First-principles data

When cubic Cs9AsTe3 (Pm-3m) is calculated with r2SCAN+rVV10, the bulk elastic modulus is 13 GPa.